Computed values

| Compound | Symmetry | Functional | Modulus of elasticity in shear [GPa] | Modulus of elasticity [GPa] | ν | Density [g/cm³] | Bulk modulus B [GPa] | AU |
|---|---|---|---|---|---|---|---|---|
| Ba3Ta2O8 | R-3m, rhombohedral | r²SCAN | 27.7 | 74.0 | 0.34 | 6.59 | 70.5 | 0.66 |
| SrMn3(P2O7)2 | P21/c, monoclinic | r²SCAN+U | 43.5 | 112 | 0.29 | 3.69 | 87.0 | 0.22 |
| Mg2Pt2Zn3 | C2/m, monoclinic | r²SCAN | 49.0 | 129 | 0.32 | 10 | 119 | 2.2 |
| BaSrRhZn | R3m | r²SCAN+rVV10 | 8.3 | 22.4 | 0.35 | 4.82 | 21.5 | 3.3 |
| InGa4Sb5 | R3m | r²SCAN+rVV10 | 31.2 | 78.3 | 0.25 | 5.61 | 52.9 | 0.44 |
| VFeGaC | P-3m1, trigonal | r²SCAN | 115 | 285 | 0.24 | 6.97 | 183 | 0.06 |
| La2Mg6Si3 | P-62m, hexagonal | r²SCAN | 43.9 | 105 | 0.20 | 3.32 | 57.3 | 0.02 |
| Rh2PdZn4 | I4/mmm, tetragonal | r²SCAN | 71.1 | 185 | 0.30 | 9.16 | 154 | 0.46 |